Crystal & Space group & Theory & Elastic tensor component C$_{11}$ [GPa] & Elastic tensor component C$_{12}$ [GPa] & Elastic tensor component C$_{13}$ [GPa] & Elastic tensor component C$_{22}$ [GPa] & Elastic tensor component C$_{23}$ [GPa] & Elastic tensor component C$_{33}$ [GPa] \\
\hline
monoclinic Bi4 Ca2 Hf1 Sc1 & P2/m & r2SCAN+rVV10 & 83.8 & 28.8 & 41.9 & 84.0 & 42.1 & 74.6 \\